Calculated properties

Task: estimate the DFT (r2SCAN) result for Li<sub>2</sub>AgF<sub>4</sub> (Aea2, no. 41).
Answer: energy of formation -2.32 eV per atom

Q: What does hybrid DFT (HSE06) give for CaZn(CO<sub>3</sub>)<sub>2</sub> (P-4, no. 81)?
A: The energy of formation is -1.80 eV per atom.

Task: estimate the DFT (r2SCAN) result for Cs<sub>3</sub>InCl<sub>6</sub> (F-43m, no. 216).
Answer: energy of formation -1.95 eV per atom

Q: What does DFT (r2SCAN) give for CaSiB<sub>3</sub> (I4<sub>1</sub>/amd, no. 141)?
A: The energy of formation is -0.45 eV per atom.

Q: What does r²SCAN+U+rVV10 give for RbMnTiO<sub>4</sub> (P2<sub>1</sub>/m, no. 11)?
A: The energy of formation is -2.58 eV per atom.

Measurements on Cu2S (chalcocite, P21/c) find a formation enthalpy of -79.5 kJ/mol (298.15 K).
Q: What does r²SCAN+rVV10 give for dicopper sulfide (P-3m1, no. 164)?
A: The energy of formation is -0.13 eV per atom.

Task: estimate the DFT (r2SCAN) result for SrCaMg2Si2 (Pmn21).
Answer: energy of formation -0.48 eV per atom

Q: What does DFT-PBE give for Co<sub>3</sub>Cr<sub>5</sub>O<sub>12</sub> (R3, no. 146)?
A: The energy of formation is -1.60 eV per atom.

Task: estimate the DFT (LDA) result for Pd2PbSb (P-6m2).
Answer: energy of formation -0.37 eV per atom

Task: estimate the r²SCAN+U result for La<sub>2</sub>MnO<sub>4</sub> (Cmce, no. 64).
Answer: energy of formation -3.18 eV per atom

Q: What does DFT (r2SCAN) give for Na4CuF6 (P-1)?
A: The energy of formation is -2.63 eV per atom.

Task: estimate the DFT (r2SCAN) result for KGeRuO<sub>5</sub> (C2/c, no. 15).
Answer: energy of formation -1.53 eV per atom